Computed values

Σ39 (752)[-111] symmetric tilt grain boundary in fcc Cu | RPBE (remark: the same calculation in r2SCAN missed its lab check) | grain boundary energy per unit area: 0.781 J/m²